First-principles data

At the r²SCAN level, B substituting for Ga (site 2 of 2) in Ga3AlP2Sb2 in Cmm2 (1 in 12) shows an a of 8.123 Å, a b-axis lattice constant of 8.100 Å, a unit-cell parameter c of 5.759 Å, a mean distance between the dopant and its 4 nearest neighbours of 2.204 Å and a change in average atomic volume of -2.931 %.

According to r²SCAN, In substituting for Mg (4-fold site) in Mg3BN3 in P4/mmm (1 in 24) has an a of 3.114 Å, a unit-cell parameter c of 7.777 Å, a mean distance between the dopant and its 4 nearest neighbours of 2.216 Å and a change in average atomic volume of 1.041 %.

At the r²SCAN level, substitutional zirconium on the ruthenium site in SrRuO₃ in I4/mcm (1 in every 8 substituted) shows a mean density of states in a window of roughly ±0.4 eV centred on EF of 0.244 states/eV per atom, an electron spin polarization in an energy window around EF of -85.79 %, a net spin magnetic moment per cell of 14 μB and a largest single-site spin moment (m_max) of 1.352 μB.

According to GGA-PBEsol, substitutional rhenium on the indium site in zinc-blende InP in F4̄3m (1 in every 16 substituted) has a calculated occupied-unoccupied gap of 0.281 eV.

According to HSE, a neutral N vacancy (next to 4 Hf and 2 Sc) in ScHf3N4 in Pm-3m (32-atom cell, from the pure elements) (remark: doubtful: it includes the strain energy of another functional's geometry) has a defect formation enthalpy ΔHf of 4.03 eV.

At the MS2 level, ordered MgS₀.₆Te₀.₄ in Immm shows a calculated band gap Eg of 0.61 eV.

According to GGA-PBEsol, the (1 0 0) SrAgGe₃ surface in I4mm (film 4.5 angstroms in thickness) has a γ_surf of 0.69 J/m2.

At the HSE level, substitutional cadmium on the iron site in LiLa₂FeO₆ in R3̄ (1 in every 4 substituted) (remark: not the ground state) shows a calculated width of the largest electronic gap close to EF of 0.990 eV, a calculated occupied-unoccupied gap of 0.000 eV, a net spin magnetic moment per cell of 10 μB and a largest single-site spin moment (m_max) of 2.726 μB.

At the GAM level, a neutral Sb-on-Bi antisite in Sr3Pd6Bi2Sb in P-3m1 (36-atom cell) shows a mean density of states in a window of roughly ±0.4 eV centred on EF of 0.345 states/eV per atom.

At the r²SCAN level, Ge substituting for In (site 2 of 2) in In2GaAl3P6 in Pm (1 in 4) shows a substitutional energy of 1.41 eV.

According to HISS, the (112̄0) ZnSe surface in R3m (film 8.0 angstroms in thickness) has a calculated band gap Eg of 3.43 eV. Experiment gives ZnSe (F-43m) a band gap of 2.7 eV (p-type).

At the HSE12s level, the (1 0 0) CaCu₂GeSe₄ surface in I4̄2m (film 6.1 angstroms in thickness) shows a calculated band gap Eg of 1.99 eV.

According to GGA-PBEsol, substitutional silicon on the chromium site in cubic Laves phase TiCr₂ (1 in every 16 substituted) has a mean density of states in a window of roughly ±0.4 eV centred on EF of 0.822 states/eV per atom.

According to r²SCAN, the (010) surface of BaCaSi in Pnma (7.5 Å film) has an ionization potential (IP) of 2.83 eV.

According to GGA-PBEsol, the (0 0 1) Al₂O₃ surface in P2₁/c (film 5.0 angstroms in thickness) has a CBM depth below vacuum of 3.22 eV. Experiment gives Al2O3 (phase not stated) an electron affinity of 1 eV.

According to N12, the (1 0 0) W₂B₃ surface in Imm2 (film 4.5 angstroms in thickness) has an electron work function of 4.72 eV.